DFT results

BiO₆RbRu₂ in P4/mmm by optB86b-vdW -> N(E) within ~0.2 eV of E_F 0.511 states/eV per atom
Cu₂Pb₂Th in P4/nmm by r²SCAN -> density 11.56 g/cm3, average distance from each atom to its closest neighbor 2.751 Å, a-axis lattice constant 4.582 Å, cell parameter along the c axis 10.58 Å, Pb-site bond distance averaged over the first neighbor shell 2.660 Å
AgGeZr in I4/mmm by PET-OMat-S (machine-learned potential) (remark: without LO-TO splitting) -> highest optical phonon frequency at Γ 211 cm-1
Cd₂MgSeTe₂ in P3m1, (0001) in-plane biaxial strain of +1% by GGA-PBE -> a-axis lattice constant 4.604 Å, cell parameter along the c axis 11.02 Å, density 4.789 g/cm3, average distance from each atom to its closest neighbor 2.742 Å, minimum first-shell coordination distance d_min of Mg 2.589 Å, largest Mg–ligand distance in the first coordination shell 2.815 Å
HfTa2O6 in I4/mmm by MACE-MPA-0 (machine-learned potential) -> lowest ω_opt(Γ) (< 0 if imaginary) 40.65 cm-1
BaMgSe₂ in R3̄m by MACE-MPA-0 (machine-learned potential) -> enthalpy of formation -1.55 eV per atom
GeSi₂Sn in P3m1, biaxially strained by +3% in the (0001) plane, cell otherwise fixed by PET-OMAD-S (machine-learned potential) -> lowest ω_opt(Γ) (< 0 if imaginary) 64.42 cm-1
Ti2IrNiSi2 in P21/m by GGA-PBE (remark: doubtful: the average over energy may be far from the value at the Fermi level itself, and can even change the other way) -> N(E) within ~0.4 eV of E_F 0.674 states/eV per atom
zinc-blende lead selenide by GGA-PBE (remark: doubtful: the cell is unstable against strain in DFT) -> C11 33.53 GPa, C12 29.30 GPa, C44 -4.71 GPa
InGaS2 in P63mc by SevenNet-l3i5+D3(BJ) (machine-learned potential) (remark: without LO-TO splitting) -> highest optical phonon frequency at Γ 316 cm-1
titanium disulfide in P3̄m1, biaxially strained by +3% in the (0001) plane, cell otherwise fixed by PBE+D3(BJ) (remark: doubtful) -> N(E) within ~0.2 eV of E_F 0.135 states/eV per atom
Mo2Rh3 in P-3m1, at 10 GPa by GGA-PBEsol -> ΔV/V -3.299 %
Ba2LaNbO6 in C2/m by SevenNet-0+D3(BJ) (machine-learned potential) (remark: without LO-TO splitting) -> highest optical phonon frequency at Γ 735 cm-1
Cu₂SeTe in P6̄m2, (0001) in-plane biaxial strain of -2% by GGA-PBE -> mean atomic volume 18.9 Å^3/atom
Ga₂In₂PSb₃ in R3m by PET-OMAD-S (machine-learned potential) (remark: without LO-TO splitting) -> highest optical phonon frequency at Γ 328 cm-1
aluminum antimonate in P4̄2₁m by GGA-PBEsol -> mean atomic volume 10.4 Å^3/atom